Calculated properties

| crystal | symmetry | functional | remark | result |
|---|---|---|---|---|
| Pb3Se2Te | P31m, No. 157 | N12 | - | mean atomic volume 38.4 Å³ per atom |
| SiH3BrClF | Pnma | r2SCAN+D3(BJ) | doubtful | hole effective mass (harmonic mean over directions) 3.525 m₀ |
| W3MoO12 | I4mm | CHGNet 0.3.0 (machine-learned potential) | - | mean atomic volume 14.5 Å³ per atom |
| Hf2Fe2Ir2TlGa | P-4m2, No. 115 | PET-OMat-S (machine-learned potential) | - | Voigt–Reuss–Hill shear modulus 71.80 GPa; VRH Young's modulus 189.2 GPa; c11 275.4 GPa; c12 102.5 GPa; c13 142.5 GPa; c33 227.7 GPa |